Calculated properties

MgMnSeTe in Pmm2, No. 25
functional: PET-OMat-S (machine-learned potential)
remark: not the ground state; without LO-TO splitting
highest Γ-point phonon frequency: 258 cm^-1

ordered Sc0.25Al0.75N in Pm-3m, No. 221, at 8 GPa
functional: DFT-PBE
remark: without LO-TO splitting
highest Γ-point phonon frequency: 721 cm^-1

Nd2Co3Si5 in Ibam, No. 72
functional: DFT-PBE
ΔHf: -0.72 eV/atom

alpha-Ga2O3, -1.6% biaxial strain in the (0001) plane
functional: HSE06@PBE
calculated minimum direct band gap: 4.822 eV
measured: unstrained Ga2O3 (α (corundum), R-3c): smallest direct gap = 5.3 eV

ordered ScGa0.5Al0.5O3 in P-6m2, No. 187, -3.6% biaxial strain in the (11-20) plane
functional: DFT-PBEsol
a: 3.203 Å
c lattice constant: 11.20 Å
calculated density: 4.553 g/cm^3
mean nearest-neighbour distance: 1.898 Å
min. O–1NN distance: 1.806 Å
maximum distance from O to its first-shell neighbors: 2.132 Å

HfSiC2 in P63mc, No. 186, -1.6% biaxial strain in the (0001) plane
functional: DFT-HSE06
calculated minimum direct band gap: 1.437 eV

ordered Hf0.5Ti0.5Mo in P2/m, No. 10, at 6 GPa
functional: DFT-PBEsol
a: 2.843 Å
lattice parameter b: 4.306 Å
c lattice constant: 5.302 Å
calculated density: 10.81 g/cm^3
mean nearest-neighbour distance: 2.664 Å
min. Hf–1NN distance: 2.703 Å

alpha-Zr
functional: RPBE
wavenumber of the lowest-lying optical phonon at the Brillouin zone centre (negative if imaginary): 76.61 cm^-1